We ran rev-vdW-DF2 on CHCCH on Ni/Si-terminated NiSi(111) and found that its shortest interfacial C–Si bond, adsorbate C to surface Si is 1.90 angstrom, its shortest interfacial C–Ni bond, adsorbate C to surface Ni is 2.06 angstrom, its d_max(C-H) within the adsorbate is 1.10 angstrom and its longest C-C bond length in the adsorbate is 1.50 angstrom.